DFT results

When the equilibrium [InCl$_{3}$(H$_{2}$O)$_{3}$](aq) + Cl⁻(aq) ⇌ [InCl$_{4}$(H$_{2}$O)$_{2}$]⁻(aq) + H$_{2}$O is calculated with PBE0-D3(BJ)/SMD//B3LYP-D4 with 12 explicit outer waters (remark: the same calculation in ωB97M-V/SMD missed its lab check; the method's mean absolute error on like measurements is 2.2 log units), the common logarithm of the equilibrium binding constant at 25 °C is 1.2.
We ran ωB97M-V/SMD//B3LYP-D4 with 12 explicit outer waters plus a DLPNO-CCSD(T) correction found without them on the aqueous complexation reaction [Bi(H$_{2}$O)$_{8}$]³⁺ + C$_{2}$H$_{4}$NO$_{2}$⁻ = [Bi(C$_{2}$H$_{5}$NO$_{2}$)(OH)(H$_{2}$O)$_{3}$]²⁺ + 4 H$_{2}$O (ligand, in any protonation state: glycinate) (remark: the same calculation in ωB97M-V/SMD missed its lab check; the method's mean absolute error on like measurements is 2.3 log units) and found that its common logarithm of the equilibrium binding constant at 25 °C is 13.1.
When the binding of C$_{2}$H$_{3}$O$_{2}$⁻ to [Co(C$_{2}$H$_{3}$O$_{2}$)(H$_{2}$O)$_{5}$]⁺ in water to form [Co(C$_{2}$H$_{3}$O$_{2}$)$_{2}$(H$_{2}$O)$_{4}$] and H$_{2}$O (ligand, in any protonation state: acetate) is calculated with LC-ωPBE-D3(BJ)/SMD//B3LYP-D4 with no outer waters (remark: the same calculation in ωB97M-V/SMD missed its lab check; the method's mean absolute error on like measurements is 8.8 log units), the common logarithm of the equilibrium binding constant at 25 °C is 4.6.
When the aqueous equilibrium [Ga(H2O)6]³⁺ + C6H4O2²⁻ ⇌ [Ga(C6H4O2)(H2O)4]⁺ + 2 H2O (ligand, in any protonation state: catecholate) is calculated with ωB97M-V/C-PCM//B3LYP-D4 with no outer waters (remark: the same calculation in ωB97M-V/SMD missed its lab check), the common logarithm of the equilibrium binding constant at 25 °C is 61.1.
We ran PBE0-D3(BJ)/SMD//B3LYP-D4 with 12 explicit outer waters on [Ru(H$_{2}$O)$_{6}$]^3+ + C$_{7}$H$_{5}$O$_{2}$^- <=> [Ru(C$_{7}$H$_{5}$O$_{2}$)(H$_{2}$O)$_{5}$]^2+ + H$_{2}$O (aqueous) (ligand, in any protonation state: benzoate) (remark: the same calculation in ωB97M-V/SMD missed its lab check; the method's mean absolute error on like measurements is 2.2 log units) and found that its common logarithm of the equilibrium binding constant at 25 °C is 6.7.
When [Ir(NH$_{3}$)(H$_{2}$O)$_{5}$]³⁺ + NH$_{3}$ ⇌ [Ir(NH$_{3}$)$_{2}$(H$_{2}$O)$_{4}$]³⁺ + H$_{2}$O in water is calculated with ωB97M-V/SMD//B3LYP-D4 with 12 explicit outer waters plus a DLPNO-CCSD(T) correction found without them (remark: the same calculation in ωB97M-V/SMD missed its lab check; the method's mean absolute error on like measurements is 2.3 log units), the common logarithm of the equilibrium binding constant at 25 °C is 12.0.
We ran ωB97M-V/SMD//B3LYP-D4 with 12 explicit outer waters plus a DLPNO-CCSD(T) correction found without them on the aqueous equilibrium [Cu(CH2N5)(H2O)] + CH2N5⁻ ⇌ [Cu(CH2N5)2]⁻ + H2O (ligand, in any protonation state: 5-aminotetrazolate) (remark: the same calculation in ωB97M-V/SMD missed its lab check; the method's mean absolute error on like measurements is 2.3 log units) and found that its common logarithm of the equilibrium binding constant at 25 °C is 7.5.
We ran ωB97M-V/C-PCM//B3LYP-D4 with no outer waters on the aqueous equilibrium [Al(H2O)6]³⁺ + Cl⁻ ⇌ [AlCl(H2O)5]²⁺ + H2O (remark: the same calculation in ωB97M-V/SMD missed its lab check) and found that its common logarithm of the equilibrium binding constant at 25 °C is 8.6.
We ran ωB97M-V/SMD//B3LYP-D4 with no outer waters on the aqueous equilibrium [Ni(H2O)6]²⁺ + C3H10N2 ⇌ [Ni(C3H10N2)(H2O)4]²⁺ + 2 H2O (ligand, in any protonation state: 1,3-diaminopropane) (remark: this method missed its lab check; the method's mean absolute error on like measurements is 8.1 log units) and found that its common logarithm of the equilibrium binding constant at 25 °C is 13.5 and its standard reaction Gibbs energy at 25 °C is -77.2 kJ/mol.